Calculated properties

AgMg2InSe4 (space group Cm, #8), substitutional O on the Se site (O_Se) / the study of a defect (r²SCAN+rVV10, against HSE06's band edges) / defect's formation energy in mid-gap, under the growth that favours it 1.26 eV
BeZnSi2As4 (space group I-4, #82), substitutional Co on the Si site (Co_Si) / the study of a defect (r²SCAN, against HSE06's band edges) / defect's formation energy in mid-gap, under the growth that favours it 1.49 eV / defect's formation energy in mid-gap on its cheapest site, under the growth that favours it 1.49 eV
HfSi2O6 (space group C2/c, #15), substitutional Al on the Si site (Al_Si) / the study of a defect (r²SCAN, against HSE06's band edges, with one trapped carrier's self-interaction removed) / defect's formation energy in mid-gap, under the growth that favours it 0.04 eV
Ag6SiO4(SO4) (space group I41/amd), Bi on Si's site / the study of a defect (r²SCAN, against HSE06's band edges) / defect's formation energy in mid-gap, under the growth that favours it 2.27 eV / defect's formation energy in mid-gap on its cheapest site, under the growth that favours it 2.27 eV
ordered AlAs0.5P0.5 (space group P-4m2, #115), H interstitial (H_i) / the study of a defect (r²SCAN, against HSE06's band edges) / defect's formation energy in mid-gap, under the growth that favours it 1.86 eV
La3Cu3Bi4 (space group I-43d), interstitial Zn / the study of a defect (r²SCAN+rVV10, against HSE06's band edges) / defect's formation energy in mid-gap, under the growth that favours it 2.35 eV / interstitial's formation energy in mid-gap, from its element 2.05 eV
T2-MgAl2C2, substitutional B on the C site (B_C) / the study of a defect (r²SCAN+rVV10, against HSE06's band edges) / defect's formation energy in mid-gap, under the growth that favours it 1.11 eV
Mg4CdTe5 (space group P3m1), Si on Te's site / the study of a defect (r²SCAN+rVV10, against HSE06's band edges) / defect's formation energy in mid-gap, under the growth that favours it 2.60 eV